PBEsol predicts that Ge2Si (P-3m1) (biaxially strained by +1.5% in the (0001) plane, cell otherwise fixed) has an energy relative to the unstrained cell of 5.851 meV/atom and a mean in-plane stress, positive in tension of 2.777 GPa. PBEsol+D3(BJ) gives AlInGa2N2As2 (Pm) (+3% biaxial strain in the (001) plane) a theoretical band gap of 0.00 eV.